Within B3LYP-D4/C-PCM with no outer waters, the aqueous [Co(C₇H₆N₂)(OH)(H₂O)₃]⁺ ion (trigonal bipyramidal, quartet, ligand bound by 1 ring N, protonated at ring N; ligand, in any protonation state: benzimidazole) is found to have a Co–N(ring) bond length of 2.040 Å, a Co–O(hydroxo) bond length of 1.902 Å, a min. Co–water bond length of 2.084 Å and a maximum Co–O(water) bond length of 2.288 Å.
Within DD-PBE0 on HSE06 geometries, nitrogen at the oxygen position complexed with titanium at the magnesium position (N_O–Ti_Mg) in MgO (charge 0, spin 1/2, about C4v symmetry, nucleus: Ti with 1 N at 1.89 Å and 5 O at 2.13 to 2.20 Å, part of the defect and with the most spin) (remark: not checked against measurements) is found to have a ⁴⁷Ti QCC of 7.25 MHz.
The etch step *OH + *OH → *O + H2O(g) (H2O forming from OH and a neighbouring OH; once the site has reacted with 2 HF) on bare amorphous Al2O3 (at a site with one O that starts bonded to H at 0.97, Al at 1.86 and Al at 1.87 Å, whose 0.97 Å bond breaks, 1.11 nm² cell) was studied in RPBE//r2SCAN+rVV10 (remark: not checked against measurements; one patch of a glass that a learned potential made; the initial surface may have a lower form), where its rxn energy (to sep. products) equals 1.71 eV and its reaction energy to the adsorbed products, before desorption equals 1.23 eV.
Within optB86b-vdW on r2SCAN geometries, Cd on N's site in Ta4N5 (space group I4/m) (the lowest of the inequivalent sites) (remark: not checked against measurements) is found to have an E_sol(Cd) vs. bulk Cd and N₂ of 5.57 eV.
Within rev-vdW-DF2, Ir in place of one Si atom in the top plane of the Si-terminated hexagonal MoSi2(10-11) surface (remark: metastable, as a structure with a displaced host atom lies lower) is found to have a vertical offset of Ir above the highest atoms of the clean substrate of 0.09 Å, a shift of Ir from its lattice site of 0.23 Å, a shortest Ir–Si distance of 2.31 Å, a shortest Ir–Mo distance of 2.65 Å, a Bader charge on Ir of -0.86 e and a largest host-lattice atomic displacement u_max of 0.13 Å.
The ligand transfer F* + BCl3 → Cl* + BFCl2, which hands Cl to the added Zn atom (originally bonded to 5 F) on ZnF₂(110) with a single extra ZnF₂ formula unit (1.65 nm² cell) was studied in HSE06-D3(BJ)//r2SCAN+rVV10 (remark: not checked against measurements), where its E_ads of the reactant prior to reaction (more negative = stronger binding) equals -1.54 eV, its energy of reaction from the isolated reactants to the adsorbed products, without desorption equals -1.48 eV and its net reaction energy including product desorption, relative to the separated reactants, for the lowest-energy surface form found equals -1.07 eV.
Pb-doped In₂O₃ (Ia-3, 4.8×10²⁰ cm⁻³, 1.56% of In sites substituted) (periodic array of neutral dopants, site beside 6 O, at the undoped r2SCAN lattice, site symmetry 2, no spin-orbit coupling) was studied in LAK on r2SCAN geometries (remark: not checked against measurements; another form is close in energy, and other methods may prefer it), where its unfolded spectral weight at the Fermi wave vector k_F equals 56 %, its Pb-projected weight of the band at E_F equals 19 % and its replaced-atom character of the undoped band at the Fermi surface equals 0.9 %.
Within DFT-r2SCAN, H interstitial in amorphous In-Hf-Zn-O (In:Hf:Zn = 3:1:2) (145-atom sample no. 1, Fermi level at the conduction band minimum, against ½H2) (remark: a learned potential made the glass; not checked against measurements) is found to have a formation energy of the most favorable site in the +1 charge state of -0.89 eV, an E_form at the most stable site (q = -1, hydride only for q = -1) of 0.36 eV and a formation energy at the energetically preferred site for a hydroxyl beside a pair of trapped electrons, net charge -1 of -0.30 eV.